Computed values

H:3C-SiC(001) (2×1 reconstruction), neutral P atom on C's site, surface supercell of 1.52 nm²; rev-vdW-DF2//r²SCAN+rVV10 (remark: r2SCAN+rVV10 missed its lab check; a carrier lies partly on the slab's underside); segregation energy from the eighth atomic layer to the second atomic layer (negative if favourable): -0.47 eV; segregation energy from the eighth atomic layer to the fourth atomic layer (between the dimer rows) (negative if favourable): -0.04 eV; segregation energy from the eighth atomic layer to the fourth atomic layer (under a dimer row) (negative if favourable): 0.46 eV; segregation energy from the eighth atomic layer to the sixth atomic layer (negative if favourable): 0.19 eV